Calculated properties

compound, space group, theory, lattice constant a [Å], lattice constant c [Å], density [g/cm³], mean distance to the nearest neighbour [Å]
KNaMg2Bi2, P4mm, r²SCAN, 4.803, 8.168, 4.658, 3.154